Calculated properties

Q: What does RPBE on rescaled r2SCAN geometries give for (001) cleavage through a layer of substitutional Re on Mo sites in MoSi2 (space group I4/mmm, tetragonal) (C11b, Re areal density 2.44 atoms/nm², i.e. 1 per 4 primitive cells of the cleavage plane, no net charge, cleavage between layers separated by 1.33 Å, symmetric Si termination) (remark: not checked against measurements)?
A: The rigid ΔW_sep per Re atom (doped minus pure crystal) is -0.18 eV, the maximum traction under rigid separation (estimated at the r2SCAN peak-traction opening) is 32.4 GPa and the relative change in cohesive strength vs. the pure crystal (estimated at the r2SCAN peak-stress separation) is 0.7 %.